Calculated properties

Calculations on SrMgNH [No. 160] with PBEsol+D3(BJ) yield a volume per atom of 14.3 A^3/atom.

Calculations on In2GaAsSb2 [I-4m2] with GGA-PBEsol yield a volume per atom of 30.4 A^3/atom.

Calculations on KYO2 [No. 194] with SevenNet-l3i5 (machine-learned potential) yield a volume per atom of 16.5 A^3/atom.

Calculations on SiGe [No. 186] (-0.5% isotropic strain within the (10-10) plane) with GGA-PBEsol yield a volume per atom of 21.1 A^3/atom.